Ag2Se [P42/m]
functional: DFT-HSE06
calculated least direct gap: 2.14 eV
experimental value: Ag2Se (β, orthorhombic, P212121): band gap = 0.15 eV (bulk)

AgNiHF6 [#2]
functional: r2SCAN+U
largest atomic moment: 1.71 μB
magnetisation: 0.00 T
lead of parallel spins over the best other order: -3 meV per magnetic atom

Cu3Ru4O12 [Im-3]
functional: DFT-r2SCAN
density: 6.61 g/cm³
energy above competing phases: -6 meV/atom
cohesive energy: 4.75 eV/atom
states at Fermi level: 0.25 per eV per atom

silver hydrosulfide [#39]
functional: DFT-r2SCAN
energy of formation: -0.15 eV per atom